{"compound": "SnRu2Pa2", "space_group": "P4/mbm", "system": "temperature: 1200", "method": "PET-MAD, by heating in classical dynamics", "temperature of the first symmetry change of the time-averaged structure in molecular dynamics with a universal interatomic potential [K]": 712}
{"compound": "RbTaWO6", "space_group": "Ima2", "system": "temperature: 1200", "method": "PET-MAD, by heating in classical dynamics", "temperature of the first symmetry change of the time-averaged structure in molecular dynamics with a universal interatomic potential [K]": 1012}
{"compound": "Ba2LaBiO6", "space_group": "Fm-3m", "system": "temperature: 1600", "method": "PET-MAD, by heating in classical dynamics", "temperature of the first symmetry change of the time-averaged structure in molecular dynamics with a universal interatomic potential [K]": 350}
{"compound": "NiCu2O3", "space_group": "C2/m", "system": "temperature: 1200", "method": "PET-OMat, by heating in classical dynamics", "temperature of the first symmetry change of the time-averaged structure in molecular dynamics with a universal interatomic potential [K]": 112}
{"compound": "Ta4SrO11", "space_group": "Cmmm", "system": "temperature: 1200", "method": "PET-MAD, by heating in classical dynamics", "temperature of the first symmetry change of the time-averaged structure in molecular dynamics with a universal interatomic potential [K]": 112}
{"compound": "Li5Mn4O10", "space_group": "P1", "system": "temperature: 1600", "method": "PET-OMat, by heating in classical dynamics", "temperature of the first symmetry change of the time-averaged structure in molecular dynamics with a universal interatomic potential [K]": 1250}
{"compound": "RuCsO3", "space_group": "P-6m2", "system": "temperature: 800", "method": "PET-OMat, by heating in classical dynamics", "temperature of the first symmetry change of the time-averaged structure in molecular dynamics with a universal interatomic potential [K]": 175}